crystal & symmetry & case & functional & remark & result \\
\hline
4H-SiC & P63mc & P on Si's site next to Sc on Si's site, 4H polytype, charge +1, spin 1/2, on the quasi-cubic site of Si and the quasi-cubic site of Si, about C1 symmetry, nucleus: C with 4 Si at 1.88 to 1.90 Å, 2.8 Å from the atom with the most spin & r2SCAN on HSE06 geometries & in a test radical the isotropic part was over 25% off the all-electron value & isotropic ¹³C hyperfine coupling constant 14.5 MHz; anisotropic ¹³C HFC A_aniso (A∥ = A_iso + 2A_aniso) 8.59 MHz \\
diamond (C) & - & substitutional sodium impurity (NaC), charge -2, spin 1/2, about C3v symmetry, nucleus: C with 4 C at 1.54 to 1.56 Å, 3.83 Å from the atom with the most spin, mean of 3 alike & HSE06 & - & isotropic ¹³C hyperfine coupling constant 6.38 MHz; anisotropic ¹³C HFC A_aniso (A∥ = A_iso + 2A_aniso) 0.55 MHz; net spin within the atom's Voronoi cell 0.003 electrons; integrated s spin density inside the atomic PAW sphere 0.001 electrons; local p-channel spin population (PAW-sphere projection) 0.001 electrons \\